First-principles data

Within r2SCAN meta-GGA, recoil-free γ-ray resonance absorption by osmium-189 in double perovskite Ca<sub>2</sub>NiOsO<sub>6</sub> is found to have an isomer shift against a source of ¹⁸⁹Ir (Os) of -0.89 mm/s. Sr<sub>3</sub>NbAs<sub>3</sub>O (Pnma, no. 62) was studied in r2SCAN+rVV10, where its bulk modulus equals 49 GPa.